Computed values

Task: estimate the revPBE result for Cu3Au-type ZrIr₃ (biaxially strained by +3% in the (001) plane, cell otherwise fixed).
Answer: N(E) within ~0.2 eV of E_F 0.795 states/eV per atom, mean magnitude of the group velocity on the Fermi surface 4.619 10⁵ m/s, elastic strain energy 50.32 meV atom⁻¹ and average in-plane normal stress (+ tensile, − compressive) 15.26 GPa